{"formula": "Br_Si in C54-TiSi2(131) (Si/Ti termination, site depth 4.6 Å)", "case": "axes a < b < c", "xc": "r2SCAN+rVV10 on rescaled rev-vdW-DF2 geometries", "remark": "the same calculation in rev-vdW-DF2 missed its lab check on pure metals", "substitution energy (Br taken from gaseous HBr minus ½ H2, Si returned to solid Si) [eV]": 1.88}